{"compound": "Ru₄CSi₃", "space_group": "#146", "method": "PBE", "energy of formation [eV per atom]": -0.21}
{"compound": "In2GaAlO6", "space_group": "P-6m2", "method": "PBE+D3(BJ)-ATM", "energy of formation [eV per atom]": -2.03}
{"compound": "In₂Ga₂SeTe₃", "space_group": "#42", "method": "PET-MAD-S 1.6 (machine-learned potential)", "energy of formation [eV per atom]": -0.42}
{"compound": "CaZnPI", "space_group": "#160", "method": "AM05", "energy of formation [eV per atom]": -0.92}
{"compound": "W₃ZrO₈", "space_group": "#10", "method": "PBE", "energy of formation [eV per atom]": -2.11}
{"compound": "Mo₂Al", "space_group": "#139", "method": "LAK", "remark": "doubtful: it includes the strain energy of another functional's geometry", "energy of formation [eV per atom]": -0.18}
{"compound": "Ga₅AlAs₅Sb", "space_group": "#156", "method": "vdW-DF", "remark": "doubtful: it includes the strain energy of another functional's geometry", "energy of formation [eV per atom]": -0.29}
{"compound": "La₂AgPbSb₄", "space_group": "#115", "method": "LDA", "energy of formation [eV per atom]": -0.65}
{"compound": "InB7N8", "space_group": "Cm", "method": "PBE+D3(BJ)", "energy of formation [eV per atom]": -0.88}
{"compound": "TiIrBr₆", "space_group": "#15", "method": "PBE+rVV10L", "remark": "doubtful: it includes the strain energy of another functional's geometry", "energy of formation [eV per atom]": -0.94}
{"compound": "ZrPtSi₂", "space_group": "#51", "method": "LDA", "energy of formation [eV per atom]": -0.74}
{"compound": "SnSrTi2O6", "space_group": "Fm-3m", "method": "LDA", "energy of formation [eV per atom]": -3.10}
{"compound": "LiYAuP₂", "space_group": "#47", "method": "PET-OMAD-S (machine-learned potential)", "energy of formation [eV per atom]": -0.85}
{"compound": "Mg₂Co₃Ni₃C₂", "space_group": "#115", "method": "PBEsol", "remark": "doubtful: it includes the strain energy of another functional's geometry", "energy of formation [eV per atom]": -0.12}
{"compound": "Ca2Y2CSb2", "space_group": "P-6m2", "method": "PBE", "remark": "doubtful: it includes the strain energy of another functional's geometry", "energy of formation [eV per atom]": -0.48}
{"compound": "Ru₅Ir", "space_group": "#187", "method": "TPSS", "remark": "doubtful: it includes the strain energy of another functional's geometry", "energy of formation [eV per atom]": -0.01}
{"compound": "Y₂InAlN₄", "space_group": "#10", "method": "PBEsol", "energy of formation [eV per atom]": -1.11}
{"compound": "GeSn3C4", "space_group": "R3m", "method": "optB88-vdW", "energy of formation [eV per atom]": 1.00}
{"compound": "Hf₂TiMoSi₂", "space_group": "#11", "method": "LDA", "remark": "doubtful: it includes the strain energy of another functional's geometry", "energy of formation [eV per atom]": -0.74}
{"compound": "CuAu₂AgSn₄", "space_group": "#10", "method": "r2SCAN", "remark": "doubtful: it includes the strain energy of another functional's geometry", "energy of formation [eV per atom]": -0.06}
{"compound": "Cd₂SSe", "space_group": "#8", "method": "PET-OMAD-S (machine-learned potential)", "energy of formation [eV per atom]": -0.59}
{"compound": "LaBiSc₂O₆", "space_group": "#155", "method": "PBE", "energy of formation [eV per atom]": -2.89}
{"compound": "NaCuSn", "space_group": "P63/mmc", "method": "RPBE", "remark": "doubtful: it includes the strain energy of another functional's geometry", "energy of formation [eV per atom]": 0.00}
{"compound": "Fe₂Co₃Pt₃", "space_group": "#115", "method": "PBE", "energy of formation [eV per atom]": -0.14}
{"compound": "Hf₃VWC₅", "space_group": "#160", "method": "AM05", "energy of formation [eV per atom]": -0.66}
{"compound": "Pb2ZrTaO6", "space_group": "P4/mmm", "method": "r2SCAN", "remark": "doubtful: it includes the strain energy of another functional's geometry", "energy of formation [eV per atom]": -2.48}
{"compound": "Fe₇Co₄Pd₃", "space_group": "#123", "method": "r2SCAN", "remark": "doubtful: it includes the strain energy of another functional's geometry", "energy of formation [eV per atom]": -0.16}
{"compound": "HfTiN₂", "space_group": "#123", "method": "PBE", "energy of formation [eV per atom]": -1.70}
{"compound": "TiMoNi₂Si₂", "space_group": "#26", "method": "SevenNet-0 (machine-learned potential)", "energy of formation [eV per atom]": -0.74}
{"compound": "HfZr₃S₈", "space_group": "#38", "method": "PBE", "remark": "doubtful: it includes the strain energy of another functional's geometry", "energy of formation [eV per atom]": -1.38}
{"compound": "2H-SiC", "system": "started as wurtzite", "method": "PBE+D3(BJ)", "energy of formation [eV per atom]": -0.32, "measured": "SiC (β, cubic, F-43m): formation enthalpy = -65.3 kJ/mol (298 K)"}
{"compound": "CdGe2HfO5", "space_group": "P3m1", "method": "LDA", "remark": "doubtful: it includes the strain energy of another functional's geometry", "energy of formation [eV per atom]": -1.73}